Calculated properties

At the r2SCAN meta-GGA level, farringtonite Mg3(PO4)2 (P21/c) (at 300 K) shows a median free path (heat carriers) of 27 nm, a median speed (heat carriers) of 3.6 km/s and a median lifetime (heat carriers) of 7.0 ps. At the r2SCAN meta-GGA level, RuIrO4 (No. 65) shows a volume of 10.5 Å³ per atom. According to r2SCAN+rVV10, Ba2SnSe2S2 (No. 11) has a calculated least direct gap of 2.06 eV and a calculated band gap with spin-orbit coupling of 2.03 eV. At the r2SCAN meta-GGA level, Na4ScSbO6 (No. 5) (absolute temperature 300 K) shows a lattice thermal conductivity of 5.3 W/(m K), an isotopically pure lattice thermal conductivity of 5.3 W/(m K), a lattice thermal conductivity in 100 nm grains of 3.6 W/(m K), a lattice thermal diffusivity of 1.9 mm²/s, an isochoric heat capacity of 2.79 MJ/(m³ K) and a heat capacity weighted anharmonic linewidth percent of frequency of 2.1. At the r2SCAN+rVV10 level, CuGeO3 (No. 12) (absolute temperature 300 K) shows a frequency below which heat is carried (50%) of 75 cm-1 and a frequency below which heat is carried (90%) of 217 cm-1. At the r2SCAN meta-GGA level, Cu2Al6O5(BO3)4 (No. 8) (absolute temperature 300 K) shows a lattice thermal conductivity within one 100 nm grain (a) of 1.7 W/(m K), a lattice thermal conductivity within one 100 nm grain (b) of 2.8 W/(m K) and a lattice thermal conductivity within one 100 nm grain (c) of 1.7 W/(m K). At the r2SCAN+rVV10 level, Ba4PdP2 (No. 122) shows an isochoric specific heat at 298 K of 0.237 J/(g K). In experiments on AlAs (F-43m), the zone-centre LO phonon is 402 cm⁻¹ (300 K). According to r2SCAN meta-GGA, AlAs has a strongest infrared line of 358 cm-1, a strongest infrared line's intensity of 695 km/mol, a total infrared intensity of 695 km/mol and a highest polar longitudinal frequency of 399 cm-1. At the r2SCAN meta-GGA level, Ruddlesden–Popper Nd2Ti2O5S2 shows a highest polar longitudinal frequency of 1027 cm-1. According to r2SCAN meta-GGA, scheelite-type CaZnF4 has a highest mode slope of 3.9 cm-1/GPa, a highest mode Gruneisen parameter of 0.64, a least Gruneisen parameter of modes from 50 cm-1 of -3.3 and a bulk modulus of 78 GPa. At the r2SCAN+U level, Co5SbO8 (No. 15) shows a rms displacement at 298 K (Co, a) of 0.073 Å, a rms displacement at 298 K (Co, b) of 0.072 Å, a rms displacement at 298 K (Co, c) of 0.073 Å, a rms displacement at 298 K (Sb, a) of 0.060 Å, a rms displacement at 298 K (Sb, b) of 0.059 Å and a rms displacement at 298 K (Sb, c) of 0.057 Å. According to r2SCAN meta-GGA, Sr4PtO6 (No. 167) has a highest mode slope of 5.1 cm-1/GPa, a highest mode Gruneisen parameter of 0.94, a least Gruneisen parameter of modes from 50 cm-1 of 0.7 and a bulk modulus of 105 GPa.